DFT results

According to optB88-vdW//rev-vdW-DF2, COOH adsorbed on Ir(111) precovered with 2.9 PF3 per nm² (1.03 nm² cell) (remark: the same calculation in rev-vdW-DF2 missed its lab check on clean surfaces) has an E<sub>form</sub> (ref. H<sub>2</sub>O(g), CH<sub>4</sub>(g), H<sub>2</sub>(g)) of 0.86 eV and a ΔE<sub>ads</sub> relative to the clean surface (positive = weaker adsorption) of -0.12 eV. At the rev-vdW-DF2 level, HfCpCl2 adsorbed on Hf/N-terminated HfN(100) (remark: this method missed its lab check) shows a ΔE<sub>form</sub> (ref. Hf(s), CH<sub>4</sub>(g), HCl(g), H<sub>2</sub>(g)) of -0.57 eV. According to HSE06, interstitial H near the interface of amorphous Al2O3 on amorphous SiO2 (3.0 Å into the amorphous Al2O3 from interface 1, bonded to 1 O at charge +1, bonded to 2 Al at charge -1, Fermi level at the VBM of amorphous Al2O3, against H2 molecules) (remark: one site in one model; includes a wider rearrangement of the stack; the H stays a proton, with its electrons on the stack's own atoms; not checked against measurements) has a ΔE<sub>f</sub>, charge state 0 of 1.58 eV. According to optB88-vdW//rev-vdW-DF2, adsorbed H on CO-precovered (5.7 nm⁻²) Ni-terminated δ-Ni<sub>2</sub>Si(100) (cell axes ordered b < a < c) (1.05 nm² surface supercell) (remark: the same calculation in rev-vdW-DF2 missed its lab check on clean surfaces) has a H<sub>2</sub>(g)-referenced formation energy of -0.13 eV and a ΔE<sub>ads</sub> relative to the clean surface (positive = weaker adsorption) of 0.08 eV. According to HISS, an oxygen vacancy near the a-Al<sub>2</sub>O<sub>3</sub>/β-Ga<sub>2</sub>O<sub>3</sub>(-201) interface (1.4 Å into the amorphous Al2O3 from interface 1, at a site bonded to 3 Al, Fermi level at the VBM of β-Ga2O3, against O2 molecules) (remark: one site in one model; not checked against measurements) has a ΔE<sub>f</sub>, charge state +1 of 3.06 eV and a ΔE<sub>f</sub>, charge state 0 of 7.40 eV. At the r2SCAN level, interstitial Ga atom in the vicinity of the a-Al<sub>2</sub>O<sub>3</sub>/a-InGa<sub>3</sub>Zn<sub>2</sub>O<sub>8</sub> interface (1.8 Å into the amorphous InGa3Zn2O8 from interface 1, bonded to 4 O at charge +3, bonded to 3 O + 1 Zn at charge +1, Fermi level at the VBM of amorphous InGa3Zn2O8, against α-Ga) (remark: one site in one model; not converged with the cell's size; not checked against measurements) shows a ΔE<sub>f</sub>, charge state +2 of -3.08 eV. According to HISS, interstitial O atom in the vicinity of the a-HfO<sub>2</sub>/a-InGaZnO<sub>4</sub> interface (5.5 Å into amorphous HfO<sub>2</sub> from interface 2, bonded to 2 Hf + 1 O at charge +2 and to 3 Hf at charge -2, E<sub>F</sub> at the VBM of amorphous InGaZnO<sub>4</sub>, relative to O<sub>2</sub> molecules) (remark: one site in one model; its depth differs with its charge; not checked against measurements) has a ΔE<sub>f</sub>, charge state +1 of -0.92 eV and a ΔE<sub>f</sub>, charge state -1 of 3.48 eV. At the HISS level, interstitial hydrogen near the interface between HfSiO<sub>4</sub> and Si(001) (4.1 Å into the amorphous HfSiO4 from interface 2, the lower (001) face of Si against HfSiO4, bonded to 1 O at charge +1, bonded to 1 Hf + 1 Si at charge -1, Fermi level at the VBM of Si, against H2 molecules) (remark: one site in one model; includes a wider rearrangement of the stack; not checked against measurements) shows a ΔE<sub>f</sub>, charge state +1 of -0.97 eV. At the r2SCAN level, an O vacancy near the interface of Hf<sub>0.5</sub>Zr<sub>0.5</sub>O<sub>2</sub>/SiO<sub>2</sub> on Si(001) (1.6 Å into the amorphous SiO2 from interface 2, the first interface of SiO2 with Hf0.5Zr0.5O2, at a site bonded to 2 Si, Fermi level at the VBM of Si, against O2 molecules) (remark: one site in one model; not checked against measurements) shows a ΔE<sub>f</sub>, charge state 0 of 5.21 eV. At the DD-PBE0 level, oxygen vacancy in amorphous Ga–Sn–Zn–O (Ga:Sn:Zn = 1:2:4) (averaged across sites, E<sub>F</sub> at the CBM, relative to half the O<sub>2</sub> energy) (remark: a learned potential made the glass; not checked against measurements; some of its traps are shallow in r2SCAN, and may ionise in a larger cell) shows a ΔE<sub>f</sub> (charge 0) of 3.43 eV. According to RPBE//rev-vdW-DF2, NH<sub>2</sub> on Ru/Si-terminated CsCl-type RuSi(110) precovered with 6.2 N atoms per square nanometre (0.97 nm² surface supercell) (remark: the same calculation in rev-vdW-DF2 missed its lab check on clean surfaces; the surface itself rearranges; an adsorbed state may be short-lived) has a ΔE<sub>f</sub> [NH<sub>3</sub>(g)/H<sub>2</sub>(g) reference] of -0.05 eV and a ΔE<sub>ads</sub> relative to the clean surface (positive = weaker adsorption) of -0.23 eV. According to HISS, Cl on O's site in amorphous Ga-Zn oxide (Ga:Zn = 1:5) (at an O site originally bonded to Zn at 1.82 Å, Zn at 2.05 Å, Zn at 2.12 Å, Zn at 2.18 Å, Fermi level at the conduction band minimum, against ½Cl2 and ½O2) (remark: a learned potential made the glass; not checked against measurements; one site in one model; includes a lasting rearrangement of the glass) has a ΔE<sub>f</sub> (charge +1) of 0.73 eV.